First-principles data

When a free-standing (101) film of 5 cation layers cut from tetragonal (P42/nmc) Hf0.5Zr0.5O2 (indexed on a 3.6 × 3.6 × 5.2 Å cell, Hf and Zr in alternate planes, with 5 H2O taken up on each face per 45 Å² cell) is calculated with PBEsol on r2SCAN+rVV10 geometries (remark: the same calculation in r2SCAN+rVV10 missed its lab check; the bare film is only metastable; it may have no barrier to the lower form; only metastable), the energy of adsorption on the initially bare film, per H₂O (negative when energetically favoured) is -1.030 eV. We ran HISS on a regular Si-Si bond with an added O atom near the Si₄O₅N₂/Si(001) interface (0.1 angstroms inside the Si₄O₅N₂ (amorphous) from interface 2) (remark: one site in one model; shallow levels aren't counted; the defect moves or rebonds away from this site) and found that its stable charge q for E_V ≤ E_F ≤ E_C of Si is 0.00 e. We ran GGA-PBEsol on 1L PbGeS₂ (SnS-type, Ge/S upper sublayer, Pb/S lower sublayer) with a neutral 180° domain wall (started between two rows, two walls per 10 cells) (remark: not checked against measurements; the wall may be at a saddle, and functionals differ widely) and found that its wall line energy γ_DW (negative values indicate a preference for stripes) is 42.06 meV/Å, its domain-wall width estimated from the steepest between-row gradient is 3.8 angstrom and its maximum polar displacement within a domain as a fraction of the single-domain value is 1.01. We ran transition-state theory with Eckart tunneling on ωB97M-V//ωB97X-D3(BJ) on the gas-phase abstraction Pt(CH3)2(CO)2 + Cl → Pt(CH2)(CH3)(CO)2 + HCl (remark: not checked against measurements; overstated, as the saddle lies below the reactants) and found that its base-10 logarithm of the limiting high-pressure rate constant k_∞ in cm³ molecule⁻¹ s⁻¹ at 100 °C is -9.5, its base-10 logarithm of the limiting high-pressure rate constant k_∞ in cm³ molecule⁻¹ s⁻¹ at 200 °C is -9.6, its base-10 logarithm of the limiting high-pressure rate constant k_∞ in cm³ molecule⁻¹ s⁻¹ at 300 °C is -9.8 and its base-10 logarithm of the limiting high-pressure rate constant k_∞ in cm³ molecule⁻¹ s⁻¹ at 400 °C is -10.0. When a Cl atom (bonded to W, and to 2 Mo of the surface) of intact adsorbed WCl5 on Mo(110), with half a layer of O in threefold hollows (2×1) (coverage 0.89 per nm²) is calculated with RPBE ΔSCF on r2SCAN+rVV10 geometries (remark: its lab check passed, but had no case like this; partly dissociated, with a bond stretched by over 18%; at best metastable, as a reacted form is lower), the Cl 2p3/2 BE (vs. E_F, one-point calibration to experiment) is 198.74 eV. We ran r²SCAN on one impact of a neutral 25 eV Kr atom on clean Si(100)-p(2×2) asymmetric-dimer surface after addition of 10.2 Cl/nm² (along the normal, straight-in line passing 1.55 Å from Cl (z = −0.7 Å) and 1.81 Å from Cl (z = −1.9 Å), z from the top, slab at 0 K) (remark: not checked against measurements; one trajectory, not a mean) and found that its residual energy change ΔE (relaxed slab and departed species at rest minus unperturbed slab and free projectile) is 3.05 eV. When the recoil ejection of Ru from the surface of clean (101̄0)-oriented ruthenium surface (8.388 eV of kinetic energy imparted along the outward normal to the outermost Ru, bound to the surface by 8 Ru–Ru bonds, 0.92 nm² supercell at 0 K, one MD run) is calculated with r2SCAN molecular dynamics, the force pulling the Ru atom back toward the surface at 14.47 fs is 2.61 eV/Å, the force pulling the Ru atom back toward the surface at 26.91 fs is 2.99 eV/Å, the force pulling the Ru atom back toward the surface at 43.72 fs is 2.91 eV/Å, the force pulling the Ru atom back toward the surface at 63.71 fs is 2.60 eV/Å, the force pulling the Ru atom back toward the surface at 84.07 fs is 1.97 eV/Å and the force pulling the Ru atom back toward the surface at 114.57 fs is 1.20 eV/Å. We ran optB86b-vdW on a parallel-stacked MoSi₂N₄ bilayer on the sliding path from AbBcBbA BcCaCcB to AbBcBbA CaAbAaC stacking (P = 4 GPa along the layer normal, ABC notation starting at the bottom, uppercase for anion sites) (remark: not checked against measurements) and found that its in-plane lattice parameter a constrained to the monolayer value is 2.903 angstrom, its change in the vacuum-to-vacuum electric potential difference, top minus bottom is -513.8 mV, its switchable vertical polarization in 2D (half the absolute difference in areal dipole density between the two states) is 2.275 pC/m, its theoretical shear strength for interlayer slip is 1035 MPa, its 2D stiffness coefficient C11 of a single layer is 539.1 N/m and its 2D stiffness coefficient C12 of a single layer is 155.6 N/m. We ran LAK on r2SCAN geometries on an O atom (bonded to 1 In, 1 Ga and 2 Zn; 2.88 Å from the defect) at an O vacancy holding one H (charge -1; as H on metal; the missing O was bonded to 1 In, 1 Ga and 1 Zn; nearest metals Zn at 2.2 Å, Ga at 2.2 Å, In at 2.5 Å, Ga at 2.8 Å and Zn at 3.1 Å) in non-crystalline In–Ga–Zn oxide with [In]:[Ga]:[Zn] = 1:4:1 (remark: such values missed their lab check; a learned potential made the glass; it may ionize in a larger cell; metals trap two of the electrons, and in HSE06 such forms are almost never as stable as charge +1) and found that its ¹⁷O NMR quadrupolar coupling parameter C_Q is 1.86 MHz. We ran ωB97M-V//ωB97X-D3(BJ) on gaseous LaCl2(OtBu) (name: (tert-butoxo)dichlorolanthanum) and found that its O 2p contribution to the orbital from which the electron is removed in vertical ionisation is 60 %, its C 2p contribution to the orbital from which the electron is removed in vertical ionisation is 21 %, its Cl 3p contribution to the orbital from which the electron is removed in vertical ionisation is 8 % and its RMS radius of the orbital vacated by vertical ionization is 1.9 angstrom. When substitutional Ag on the Ga site (AgGa) in Ga1 P1 (net magnetization 2 μB (q = 0), 1 μB (q = -1)) is calculated with DD-r2SCAN + one-dimensional multiphonon theory with HSE06 coupling (remark: the spin is unsure; from an extrapolated curve; other routes probably dominate; such values missed their lab check badly, and real capture can be far faster), the direct nonradiative multiphonon hole capture cross section at T = 300 K, initial charge state -1 is 2.2e-17 cm². When a gain peak (mostly the umbrella of CH3 bonded to Si) in the infrared difference spectrum (after less before, reacting groups only, field normal to the surface, 20 cm-1 line width) of the step O-H* + SiMe3(NMe2) → O-SiMe3* + HNMe2 on OH/H-terminated AlN(101̄0) (one OH on each surface Al, one H on each surface N) (0.9 nm² per periodic cell) is calculated with r2SCAN+rVV10 (remark: not checked against measurements; the product may have lower forms), the increase in I_IR per cell, reported as one line of the same peak amplitude is 20 km/mol. We ran r2SCAN+rVV10 on a single iron atom on the (100) face of silver (remark: this method missed its lab check on metal adatoms) and found that its adatom adsorption energy, E_ads = E(slab+atom) − E(slab) − E(atom) is -2.619 eV. We ran r²SCAN on an O atom (bonded to 3 Ga; 2.70 Å from the defect) (the higher in coupling of 2 such) at interstitial H (charge -1; as H on metal; nearest metals Ga at 1.6 Å, Ga at 2.0 Å, Ga at 2.7 Å, Ga at 2.9 Å and Ga at 2.9 Å) in Ga₂O₃ in the amorphous state (remark: such values missed their lab check; a learned potential made the glass; usually not the lowest form at this charge) and found that its ¹⁷O NMR quadrupolar coupling parameter C_Q is 5.59 MHz and its η (EFG) is 0.13. When a surface Pt atom (bonded to 9 Pt, and to Ti of the adsorbate; level with the adsorbate-free surface's top heavy atom; one of 2 alike) beside the adsorbed product of the step TiCl3* → TiCl2* + Cl* (earlier: TiCl4 dissociates at its bond to Cl) on bare (111)-oriented platinum surface (adsorbate coverage of 0.94 per nm²) is calculated with RPBE ΔSCF on r2SCAN+rVV10 geometries (remark: its lab check passed, but had no case like this; the program warned about the relaxation's electronic state; the product may have lower forms), the Pt 4f7/2 BE (vs. E_F, one-point calibration to experiment) is 70.72 eV and the Pt 4f7/2 relative binding energy (substrate line set to zero) is -0.34 eV. When polar orthorhombic (Pca21) ZrO2 with Gd on 12.5% of the cation sites and compensating vacancies on 3.12% of the O sites ((001) film at +2% biaxial strain, one quasi-random Zr28Gd4O62 cell, lowest unconstrained path found for polarization reversal in 32 formula units) is calculated with r²SCAN (remark: not checked against measurements; a more distorted form of the stress-free polar phase is lower), the energy barrier to polarisation reversal, ΔE_b is 16.3 meV per formula unit.